## clean Si(001) 2×1, reaction Si2H6(g) → SiH3* + SiH3* (dissociative adsorption; the two halves go to the two atoms of one dimer) at whichever two nearby dimer atoms give the lowest path (bare Si and bare Si), 2.36 nm² slab cell
r2SCAN+rVV10 results
product Si-Si bond distance (shorter of the two bonds formed): 2.34 Å
d(Si–Si) in the product, longer of two new bonds: 2.35 Å